CoCs2SiO4 (Cmc21), ferromagnetic configuration
functional: HSE06 hybrid DFT
calculated bandgap: 4.43 eV